DFT results

Formula  Symmetry  Theory  Result
BaPt2Al3  C2/m  r2SCAN  NN Pt–Al separation 2.48 Å; NN Ba–Pt separation 3.36 Å
Mg4ZnTa3N8  R-3m  r2SCAN  NN Ta–N separation 2.11 Å; NN Mg–N separation 2.17 Å; NN Zn–N separation 2.20 Å
Nb5Pt3  Cmmm  r2SCAN  NN Nb–Pt separation 2.69 Å; dNN(Nb–Nb) 2.81 Å
Li3Ca2PtO6  C2/m  r2SCAN  NN Li–O separation 1.98 Å; NN Pt–O separation 2.00 Å; NN Ca–O separation 2.31 Å
Zr3Rh9Sn3Si2  P-62m  r2SCAN  NN Rh–Si separation 2.38 Å; NN Rh–Sn separation 2.70 Å; NN Zr–Rh separation 2.70 Å
CaNi5Ge2  Immm  r2SCAN  NN Ni–Ge separation 2.29 Å; NN Ca–Ge separation 2.93 Å
Zr2Ni3PdIn2  P-4m2  r2SCAN  NN Zr–Ni separation 2.71 Å; NN Ni–In separation 2.73 Å; NN Pd–In separation 2.77 Å
NbCoNiAl  F-43m  r2SCAN  NN Co–Al separation 2.58 Å; NN Nb–Co separation 2.58 Å; NN Nb–Ni separation 2.58 Å
TlHfTaO6  P42nm  r2SCAN  NN Ta–O separation 1.98 Å; NN Hf–O separation 2.07 Å; NN Tl–O separation 2.20 Å
CaRhSb  Pnma  r2SCAN  NN Rh–Sb separation 2.66 Å; NN Ca–Rh separation 3.11 Å
Pt3Tl2  P63/mmc  r2SCAN  NN Pt–Tl separation 2.81 Å
LaCoP2  P4/nmm  r2SCAN  NN Co–P separation 2.21 Å; dNN(P–P) 2.66 Å; NN La–P separation 3.05 Å
NiCuAuZn  F-43m  r2SCAN  NN Cu–Au separation 2.58 Å; NN Ni–Zn separation 2.58 Å
ZnTeO3  Pnma  r2SCAN  NN Te–O separation 1.89 Å; NN Zn–O separation 2.04 Å
MnFe3P2  Pm  r2SCAN  NN Fe–P separation 2.18 Å; NN Mn–P separation 2.42 Å
K2Li14Zr3O14  Immm  r2SCAN  NN Li–O separation 1.88 Å; NN Zr–O separation 2.04 Å; NN K–O separation 2.97 Å
NiPdTe2  P-1  r2SCAN  dNN(Ni–Ni) 2.31 Å; NN Ni–Te separation 2.44 Å; NN Ni–Pd separation 2.66 Å; NN Pd–Te separation 2.68 Å
K3TaO4  Fmm2  r2SCAN  NN Ta–O separation 1.85 Å; NN K–O separation 2.66 Å
Rb8Ni3O8  C2/m  r2SCAN+U  NN Ni–O separation 1.69 Å; NN Rb–O separation 2.78 Å
MnTi5N6  C2/m  r2SCAN  NN Ti–N separation 2.10 Å; NN Mn–N separation 2.15 Å
Ta2CrMn8Al  Cm  r2SCAN  dNN(Mn–Mn) 2.35 Å; NN Ta–Mn separation 2.76 Å; dNN(Ta–Ta) 2.78 Å; NN Cr–Mn separation 2.79 Å; NN Mn–Al separation 2.81 Å
Ti2Ir3Pt3  Pmmm  r2SCAN  NN Ti–Ir separation 2.70 Å; NN Ir–Pt separation 2.72 Å; dNN(Pt–Pt) 2.74 Å
W3Mo3B4  Amm2  r2SCAN  dNN(B–B) 1.95 Å; NN Mo–B separation 2.36 Å; NN W–B separation 2.36 Å
ZrNbBi  I4/mmm  r2SCAN  dNN(Nb–Nb) 3.00 Å; NN Zr–Bi separation 3.00 Å